According to hybrid DFT (HSE06), a (10-10) film of ScPtSn (about 8 Å thick, with Cu for the outermost Pt) has an E_vac − EF of 4.52 eV. At the hybrid DFT (HSE06) level, the (010) Hf4Zr2CN5 surface (space group C2/m, monoclinic) (4.8 Å film) shows an E_vac − EF of 3.19 eV. According to DFT (PBEsol), the (110) Heusler YAg2In surface (9.7 Å film) has an E_vac − EF of 3.87 eV. According to DFT (LDA), the (101) Ti4CoSn surface (space group P4/mcc, tetragonal) (4.0 Å film) has an E_vac − EF of 4.33 eV. According to WC, Br substituting for S in a sheet of HfSTe (25% Br) (remark: doubtful) has an E_vac − EF of 4.51 eV. According to DFT (LDA), the (100) surface of InGa2Sn (space group P4/nmm) (4.9 Å film) has an E_vac − EF of 4.53 eV. According to DFT (LDA), a 2D sheet of HfTaS2Se2 (space group P2/m, monoclinic) (2 layers) has an E_vac − EF of 5.27 eV. At the DFT (r2SCAN) level, the (100) NbW4 surface (space group C2/m, monoclinic) (19.4 Å film) shows an E_vac − EF of 4.38 eV. At the SG4 level, the (110) Mg2NbPd3 surface (space group P4/mmm, tetragonal) (10.3 Å film) shows an E_vac − EF of 4.07 eV. According to r²SCAN+rVV10, the (110) surface of Ru2Al3 (space group I4/mmm) (8.7 Å film) has an E_vac − EF of 4.68 eV. At the DFT (PBEsol) level, Cd substituting for In (4-fold site) in a sheet of zinc indium sulfide (ZnIn2S4) (1 in 8) (remark: doubtful) shows an E_vac − EF of 5.61 eV. At the HISS level, the (11-20) AgCu4Al3 surface (space group P3m1, trigonal) (6.8 Å film) shows an E_vac − EF of 4.32 eV.